Within PBEsol, Ag2InN2I (I-4m2) (+1.5% biaxial strain in the (001) plane) is found to have a (001) out-of-plane strain of -1.445 %. Zn₃MgS₂Se₂ (P3m1) ([1-100] axis strained uniaxially by +3%) was studied in PBE0@PBE, where its calculated Eg equals 3.27 eV. NbTiN₂ (P4/mmm) was studied in PBEsol (remark: doubtful: it includes the strain energy of another functional's geometry), where its E_form equals -1.77 eV atom⁻¹. MoWSe₂Te₂ (P-6m2) (-1.2% (0001) biaxial strain) was studied in rev-vdW-DF2 (remark: doubtful), where its directional harmonic mean hole mass ⟨1/mh*⟩⁻¹ equals 0.651 m_0. Within MACE-MPA-0 (machine-learned potential), Co₃Al₃Nb₂ (P-4m2) is found to have an E_form of -0.23 eV atom⁻¹. Within MACE-MPA-0 (machine-learned potential), Sc3AlN4 (R-3m) is found to have a K0 of 213 GPa. Co₁₁Ti₅ (P4mm) (-0.8% (100) biaxial strain) was studied in PET-OMat-S (machine-learned potential), where its cell volume per atom equals 11.9 Å3/atom. Within rev-vdW-DF2, WAsI (P-6m2) (on the lattice of WPI) is found to have an average DOS within approximately ±0.2 eV of the Fermi level of 0.721 states/eV per atom. ZnMgO₂ (P3m1) (+1.5% (0001) biaxial strain) was studied in HSE06@PBE, where its calculated Eg equals 3.44 eV. In the lab, Mg0.5Zn0.5O (alloy) shows a band gap of 4.5 eV (film, metastable solid solution). Mo₂WNbSi₈ (I-4m2) was studied in PBEsol, where its E_form equals -0.55 eV atom⁻¹. Within PBE, AlGaP₂ (P3m1) (P3m1 chemical order, 25% hetero-pairs) is found to have a relative energy vs. the P3m1 ordering with 38% heteroatomic pairs of -0.539 meV atom⁻¹. Within PBEsol, L12 Ag₃Au (Pm-3m) is found to have a cell volume per atom of 16.7 Å3/atom.